Computed values

orthorhombic Au$_2$ZrAl(011) slab [Pmmn]
functional: r²SCAN
electron work function: 4.65 eV

tetragonal TiRh$_8$(301) slab [I4/mmm]
functional: r²SCAN
electron work function: 4.95 eV

tetragonal MnNi$_3$(114) slab [I4/mmm]
functional: r²SCAN
electron work function: 4.65 eV

FeB-type LaCu(211) slab
functional: r²SCAN
electron work function: 2.95 eV

Y3ZnIn2 [P4/mmm], (111) surface
functional: r²SCAN
electron work function: 3.43 eV

tetragonal Zr$_4$TaAl$_3$(210) slab [I4/mcm]
functional: r²SCAN
electron work function: 4.03 eV

orthorhombic TiSnSb(001) slab [Fddd]
functional: PBEsol
electron work function: 4.23 eV

tetragonal Th$_3$Si$_2$(201) slab [P4/mbm]
functional: r²SCAN
electron work function: 3.30 eV

Au3In3Nd(013) slab [Pmmn]
functional: r²SCAN
electron work function: 4.09 eV

cubic AlV$_2$O$_4$(312) slab [Fd-3m]
functional: r²SCAN
electron work function: 3.51 eV

Na2AuBi2 [C2/m], (100) surface
functional: r²SCAN
electron work function: 3.51 eV

tetragonal Ta$_3$Ge(110) slab [I-4]
functional: r²SCAN
electron work function: 3.87 eV

A15 Ti$_3$Hg(211) slab [Pm-3n]
functional: r²SCAN
electron work function: 3.75 eV

hexagonal titanium(II) selenide (TiSe) [P-6m2], (11-20) slab
functional: r²SCAN
electron work function: 3.77 eV

La2Ir5B4 [Fmmm], (133) surface
functional: r²SCAN
electron work function: 3.73 eV

tetragonal FeCo$_8$(631) slab [I4/mmm]
functional: r²SCAN
electron work function: 4.40 eV

rhombohedral Y$_4$Cd$_3$In(01-18) slab [R-3m]
functional: r²SCAN
electron work function: 3.72 eV

tetragonal CaNiIn$_5$(113) slab [P4/mmm], no spin
functional: r²SCAN
electron work function: 3.78 eV

hexagonal ErIrIn(30-32) slab [P-62m]
functional: r²SCAN
electron work function: 3.82 eV

Sc3Au5 [P4/mmm], (112) surface
functional: r²SCAN
electron work function: 3.58 eV

orthorhombic CuAsTe(101) slab [Pbcn]
functional: r²SCAN
electron work function: 4.91 eV

trigonal Ni$_2$ZnSi$_2$(11-20) slab [P-3m1], no spin
functional: r²SCAN
electron work function: 4.91 eV

HfTi2C [Cmmm], (100) surface
functional: r²SCAN
electron work function: 4.06 eV

orthorhombic Zr$_2$CuGeSi$_3$(061) slab [Cmcm]
functional: r²SCAN
electron work function: 4.55 eV